Simulation summary

At the MEAM (force field) level, nickel monoaluminide (NiAl) in R-3m ([1-100] axis strained by +1.6%, remaining dimensions unchanged) shows a ΔE vs. the undeformed cell of 1.861 meV/atom and a stress along the uniaxial loading direction (positive for tension) of 2.829 GPa.
According to DFT (PBEsol), Na2SnTeO6 in R-3 (remark: doubtful) has an average ε∞ of 4.424.
According to DFT (PBEsol), Heusler InCu2Y in Fm-3m has a computed bandgap of 0.00 eV.
According to PET-OMAD-S (machine-learned potential), NiRu3Y2 in R-3m ((11-20)-plane biaxial strain: +3%) has a ΔE vs. the undeformed cell of 12.42 meV/atom and an average in-plane normal stress (+ tensile, − compressive) of 4.214 GPa.
According to r2SCAN meta-GGA, Ni4SiGe3 in Pm ((001)-plane biaxial strain: -1%) has a distance from Ni to its farthest first-shell neighbor of 2.858 Å and an out-of-plane strain ε⊥ for the (001) orientation of 1.020 %.
Measurements on unstrained HfO2 (phase not stated) find an electronic permittivity of 4 (refractive index squared) and a refractive index of 1.95 (infrared). At the DFT (PBEsol) level, tetragonal hafnium oxide (+0.8% axial strain in the [100] direction) shows a lowest optical phonon frequency at Γ (imaginary shown as negative) of 44.00 cm-1, an average ε∞ of 5.181 and a directionally averaged long-wavelength refractive index of 2.276.
At the DFT (PBE) level, LiTl2Bi3Se6 in C2/m (+1.5% biaxial strain in the (010) plane, other dimensions held) shows a computed bandgap of 0.46 eV.
According to rigid-ion Morse (force field), Ti2CaBaO6 in P4/mmm has an average volume per atom of 12.1 Å3/atom.